DFT results

Q: What does HSE06 give for quadruple perovskite Fe$_{4}$Cu$_{3}$YO$_{12}$ in #204?
A: The theoretical band gap is 2.07 eV.

Task: estimate the HSE06 result for Pr$_{2}$NCl$_{3}$ in #72 (remark: 4f levels left out).
Answer: theoretical band gap 4.42 eV

Task: estimate the r2SCAN+U result for CrCuF$_{5}$ in #12.
Answer: theoretical band gap 2.15 eV

Task: estimate the HSE06 result for Co$_{2}$NiMgO$_{6}$ in #2.
Answer: theoretical band gap 2.00 eV

Task: estimate the HSE06 result for NpAuBa$_{2}$S$_{5}$ in #36.
Answer: theoretical band gap 0.00 eV

Task: estimate the r2SCAN+rVV10 result for TlH$_{2}$I$_{4}$ in #1.
Answer: theoretical band gap 1.26 eV

Q: What does HSE06 give for CHCuN$_{7}$ in #19?
A: The theoretical band gap is 3.16 eV.

Task: estimate the HSE06 result for BaTaF7 in Pa-3.
Answer: theoretical band gap 8.11 eV

Task: estimate the HSE06 result for Al$_{2}$Mg$_{5}$Ca$_{6}$Si$_{11}$O$_{36}$ in #1.
Answer: theoretical band gap 6.89 eV

Q: What does HSE06 give for IrRh$_{3}$Ca$_{2}$Sb$_{4}$ in #115?
A: The theoretical band gap is 0.00 eV.

Q: What does r2SCAN give for Fe$_{6}$NbGe$_{6}$ in #191?
A: The theoretical band gap is 0.00 eV.

Q: What does r2SCAN give for YPdPtSi2 in P4/nmm?
A: The theoretical band gap is 0.00 eV.

Q: What does HSE06 give for monoclinic PuSnBr₆ in C2/m?
A: The theoretical band gap is 0.51 eV.

Task: estimate the HSE06 result for PtCuRb$_{2}$O$_{4}$ in #38.
Answer: theoretical band gap 1.48 eV

Q: What does HSE06 give for Li2SrNb2O7 in I4/mmm?
A: The theoretical band gap is 2.98 eV.

Task: estimate the HSE06 result for In$_{2}$LuLiF$_{6}$ in #225.
Answer: theoretical band gap 4.00 eV